Simulation summary

Within harmonic transition-state theory on RPBE//rev-vdW-DF2, SiCl3(ads) → SiCl2(ads) + Cl(ads) on the Rh(111) surface is found to have a lg(k_fwd/s⁻¹) at 200 °C of 10.8, a lg(k_fwd/s⁻¹) at 300 °C of 11.1, a lg(k_fwd/s⁻¹) at 400 °C of 11.2 and a lg(k_rev/s⁻¹) at 300 °C, site-normalised, unit coverages of 6.0. the gas-phase dissociation ZnEt(nPr) → Zn(nPr) + C2H5 was studied in B2GP-PLYP-D3(BJ)//ωB97X-D3(BJ) (remark: not checked against measurements), where its bond cleavage energy at 0 K equals 2.74 eV. HfCl4 adsorbed on a full inhibitor layer of isopropanol (bound by iPrOH → C3H7O* + ½ H2; 3.8 per nm²) on clean (0001) facet of Ru (surface cell area 1.57 nm²) was studied in optB88-vdW//r²SCAN+rVV10 (remark: not checked against measurements; it binds more strongly between the inhibitors), where its molecular adsorption energy (negative if bound) equals -0.52 eV. Within HISS, amorphous Ga2O3 (remark: a learned potential made the glass; larger cells give narrower gaps) is found to have a computed band gap with tail states of 4.62 eV.